Calculated properties

- CsCdCl3 (space group P63/mmc): r²SCAN (remark: without LO-TO splitting) highest-frequency Γ mode without LO–TO splitting 251 cm-1
- ZnIn4P4Se (space group R3m): PBEsol lowest zone-centre optic mode frequency (negative when imaginary) 35.98 cm-1
- AsRbSn (space group R3m): MACE-MPA-0 (machine-learned potential) B_0 24 GPa
- Li2Se3Zr (space group C2/m): r²SCAN density 4.566 g/cm^3, mean nearest-neighbour (NN) spacing 2.701 Å, a 6.713 Å, lattice parameter b 11.62 Å, unit-cell parameter c 6.761 Å, angle between the a and c axes of the conventional cell 109.4 deg
- RhRu3Sn8 (space group P422), +1% biaxial strain in the (100) plane: MACE-MPA-0 (machine-learned potential) mean atomic volume 20 Å^3/atom
- Na2PbCl4 (space group Cmmm): PET-OMAD-S (machine-learned potential) (remark: without LO-TO splitting) highest-frequency Γ mode without LO–TO splitting 191 cm-1
- BaBi2Sr2 (space group P-3m1): r²SCAN (remark: doubtful: two programs disagree under PBEsol) m_h* (harmonic average over directions) 0.417 m0
- Br2CdI2Pb (space group C2/m), +3.38% shear strain between [010] and [001]: rVV10 strain energy 1.392 meV atom⁻¹, shear stress component 0.365 GPa
- MgZnSSe (space group R3m), -0.8% biaxial strain in the (10-10) plane: PBEsol strain energy 1.062 meV atom⁻¹, mean in-plane stress (negative in compression) -0.774 GPa
- Cl2HK3 (space group P-3m1), on the lattice of Rb3HCl2: HSE06 computed band gap E_g 4.0 eV
- SSe2 (space group C2), +2.4% biaxial strain in the (010) plane: r2SCAN+D3(BJ) mean atomic volume 27 Å^3/atom
- AsCu3Mg2 (space group R-3m): HSE06 lowest zone-centre optic mode frequency (negative when imaginary) 79.86 cm-1
- AlAsInP (space group R3m): PET-OMAD-S (machine-learned potential) average κ_L at room temperature 29.03 W/(m K), κ_ph(300 K) perpendicular to the c axis 30.92 W/(m K), c-axis lattice thermal conductivity at room temperature 25.24 W/(m K), average lattice thermal conductivity of the isotopically pure crystal at room temperature 29.10 W/(m K)
- O5SbV (space group P4/nmm): r2SCAN+D3(BJ) m_e* 1.48 m0
- AsBa3H3Mg3N2 (space group R3): HISS (remark: doubtful) m_h* (harmonic average over directions) 2.326 m0
- GaHf4Zn (space group I422): PET-MAD-S 1.6 (machine-learned potential) stiffness matrix element C44 81.83 GPa, Poisson's ratio (Voigt–Reuss–Hill average) 0.267, polycrystalline longitudinal sound velocity 3.883 km/s, aggregate shear-wave velocity V_S 2.191 km/s, elastic-constant Debye temperature T_D 269.9 K